Simulation summary

Compound; Symmetry; Theory; Remark; Conduction-band effective mass [m₀]
Cs2AgF5; P4/mmm; HSE12s; doubtful; 2.89
Ag₂HgGeSe₄; I-42m; HSE12; -; 0.09